First-principles data

crystal	space group	method	μ_orb of Rh (spins ∥ a) [μB]	m_L(Rh) with spins along the c direction [μB]
MoCo2Rh	Amm2	r2SCAN + spin-orbit coupling	0.007	0.006